Compound; Symmetry; Case; Method; Remark; Result; experiment
Hf2Zr2Si3Ge; Pm; +2.4% biaxial strain in the (001) plane; PBEsol; -; "longest distance from Zr to its first shell of neighbours 2.997 Å; strain normal to the (001) plane -2.041 %"; -
SnGe2SiO8; P-1; +2% biaxial strain in the (001) plane, other dimensions held; CHGNet 0.3.0 (machine-learned potential); -; "energy relative to the unstrained cell 10.15 meV/atom; mean in-plane stress, positive in tension 7.697 GPa"; -
Ti6ZnAlC2; #123; -; PBEsol; without LO-TO splitting; highest zone-center phonon frequency 720 cm⁻¹; -
rock-salt RbF; -; -; PBE; -; "lattice constant a 5.743 Å; density 3.663 g/cm³; mean distance to the nearest neighbour 2.872 Å; shortest distance from Rb to its first shell of neighbours 2.872 Å; longest distance from Rb to its first shell of neighbours 2.872 Å"; a = 5.651 Å (rock-salt), density 3.86 g/cm³ (halite type)
PdPtI4; #7; -; GLLB-SC; doubtful; mean electron effective mass 0.53 electron masses; -
1T-HfS2; P-3m1; +1% uniaxial strain along [11-20]; LDA; -; volume 20.8 Å³ per atom; -
ScGe2SbS5; -; 2D form, uniaxial Δa/a0 = -2%, with a the shortest lattice vector; r²SCAN; doubtful; ionization potential 6.57 eV; -
ZnWO4; #13; +2% biaxial strain parallel to (100); PBE; -; "energy relative to the unstrained cell 6.141 meV/atom; mean in-plane stress, positive in tension 4.488 GPa"; -
B20 CoSi; -; (001)-plane biaxial strain: -4.5%, cell clamped out of plane; PBEsol; -; "mean distance to the nearest neighbour 2.223 Å; shortest distance from Si to its first shell of neighbours 2.223 Å; longest distance from Si to its first shell of neighbours 2.680 Å"; -
ZnSiO3; #44; -; r²SCAN; -; hole mass (harmonic mean over directions) 1.050 m_e; -
PdN6H12O4; #12; -; rev-vdW-DF2; doubtful: the cells may be in different spin or electronic states, so their differences needn't come from the stated change; formation energy -0.36 eV per atom; -
HfTiMo2CN3; #156; [1-100] axis strained uniaxially by +2.4%; PBE; -; calculated band gap 0.00 eV; -